First-principles data

At the PBE+D3(BJ) level, β-Si$_3$N$_4$ (started as P63) shows an E − E(I-43d) of -58.03 meV atom⁻¹.